Simulation summary

[r2SCAN+D3(BJ)] NbNO2F6 (C2/m, no. 12) (remark: doubtful): mean distance to the nearest neighbour = 1.673 Å, lattice constant a = 8.866 Å, lattice constant b = 5.984 Å, lattice constant c = 4.979 Å, β of the conventional cell = 91.48 °, mean distance from the Nb site to its 6 nearest neighbours = 1.906 Å
[HSE06+D3] TiSn2PtSe8 (P2/m, no. 10), on the lattice of ZrSn2PtSe8: mean distance to the nearest neighbour = 2.566 Å, mean distance from the Ti site to its 6 nearest neighbours = 2.602 Å
[DFT-r2SCAN] HfTa3N4 (C2/m), on the lattice of HfMo3N4: mean distance to the nearest neighbour = 2.191 Å, mean distance from the Ta site to its 6 nearest neighbours = 2.199 Å
[DFT-HSE06] ScAgSe2 (P3m1), on the lattice of ScAgS2: mean distance to the nearest neighbour = 2.518 Å, mean distance from the Se site to its first shell of neighbours = 2.603 Å
[DFT-HSE06] Au2InBS4 (I-4, no. 82), on the lattice of Ag2InBS4: mean distance to the nearest neighbour = 2.167 Å, mean distance from the Au site to its 4 nearest neighbours = 2.562 Å
[DFT-r2SCAN] MgTi2O4 (Cmcm, no. 63), +3% biaxial strain in the (001) plane, other dimensions held: mean distance to the nearest neighbour = 2.054 Å, shortest distance from Mg to its first shell of neighbours = 2.100 Å, longest distance from Mg to its first shell of neighbours = 2.269 Å
[DFT-PBEsol] Ir5Co (C2/m, no. 12), spins 120° spiral: mean distance to the nearest neighbour = 2.635 Å
[r2SCAN+rVV10] Pb3Si5C6Ge2 (P3m1, no. 156), on the lattice of Sn3Si5C6Ge2: mean distance to the nearest neighbour = 2.020 Å, mean distance from the Pb site to its first shell of neighbours = 2.180 Å
[DFT-HSE06] ScInPbCl6 (P312, no. 149), +1.5% uniaxial strain along [0001], other dimensions held: mean distance to the nearest neighbour = 2.636 Å, shortest distance from Sc to its first shell of neighbours = 2.507 Å, longest distance from Sc to its first shell of neighbours = 2.507 Å
[DFT-PBEsol] KMgIrCl6 (P312, no. 149), on the lattice of RbMgIrCl6: mean distance to the nearest neighbour = 2.462 Å, mean distance from the K site to its 6 nearest neighbours = 3.242 Å
[r2SCAN+D3(BJ)] ordered W0.25Mo0.75STe (P-6m2, no. 187), +2.25% shear strain between [11-20] and [1-100]: mean distance to the nearest neighbour = 2.558 Å, shortest distance from Mo to its first shell of neighbours = 2.430 Å, longest distance from Mo to its first shell of neighbours = 2.697 Å
[r2SCAN+D3(BJ)] 2H-TaSe2, +2.4% uniaxial strain along [1-100], other dimensions held: mean distance to the nearest neighbour = 2.596 Å, shortest distance from Se to its first shell of neighbours = 2.596 Å, longest distance from Se to its first shell of neighbours = 2.614 Å
[DFT-r2SCAN] HfV3C3Si (R3m, no. 160), on the lattice of HfTa3C3Si: mean distance to the nearest neighbour = 2.213 Å, mean distance from the V site to its first shell of neighbours = 2.135 Å
[DFT-r2SCAN] Nb4MoSi3C8 (P3m1, no. 156), +1.6% biaxial strain in the (0001) plane, other dimensions held: mean distance to the nearest neighbour = 1.999 Å, shortest distance from Si to its first shell of neighbours = 1.925 Å, longest distance from Si to its first shell of neighbours = 1.977 Å
[DFT-HSE06] coesite (SiO2) (C2/c), -2.4% uniaxial strain along [001], other dimensions held: mean distance to the nearest neighbour = 1.606 Å, shortest distance from Si to its first shell of neighbours = 1.595 Å, longest distance from Si to its first shell of neighbours = 1.620 Å
[DFT-PBEsol] NdCuPb (P63/mmc) (remark: not the ground state): mean distance to the nearest neighbour = 2.867 Å, lattice constant a = 4.601 Å, mean distance from the Nd site to its 12 nearest neighbours = 3.290 Å
[DFT-r2SCAN] SnGe5 (P2_1/m, no. 11), +1.5% biaxial strain in the (001) plane, other dimensions held: mean distance to the nearest neighbour = 2.510 Å, shortest distance from Sn to its first shell of neighbours = 2.623 Å, longest distance from Sn to its first shell of neighbours = 2.658 Å
[DFT-r2SCAN] TlIrS2 (P6_3/mmc, no. 194), on the lattice of CsIrS2: mean distance to the nearest neighbour = 2.665 Å, mean distance from the Tl site to its 6 nearest neighbours = 3.338 Å
[DFT-r2SCAN] AgSn2Sb (R-3m, no. 166), -1.5% biaxial strain in the (0001) plane, other dimensions held: mean distance to the nearest neighbour = 2.905 Å, shortest distance from Ag to its first shell of neighbours = 2.865 Å, longest distance from Ag to its first shell of neighbours = 2.865 Å
[DFT-r2SCAN] MgYRh2Sn2 (P-3m1, no. 164), on the lattice of MgYRh2Ge2: mean distance to the nearest neighbour = 2.641 Å, mean distance from the Sn site to its 4 nearest neighbours = 2.587 Å
[DFT-r2SCAN] GaLuO3 (R3m, no. 160), on the lattice of GaInO3: mean distance to the nearest neighbour = 2.041 Å, mean distance from the Lu site to its 4 nearest neighbours = 2.019 Å
[DFT-r2SCAN] CsCl-type BaO (Pm-3m) (remark: doubtful): mean distance to the nearest neighbour = 2.873 Å, mean distance from the Ba site to its 8 nearest neighbours = 2.873 Å
[DFT-HSE06] CaCu2Se2 (P-3m1, no. 164), on the lattice of CaCu2S2: mean distance to the nearest neighbour = 2.491 Å, mean distance from the Se site to its 4 nearest neighbours = 2.418 Å
[DFT-PBEsol] ScF3 (Pm-3m), -3% uniaxial strain along [110], other dimensions held: mean distance to the nearest neighbour = 1.991 Å, shortest distance from Sc to its first shell of neighbours = 1.983 Å, longest distance from Sc to its first shell of neighbours = 2.013 Å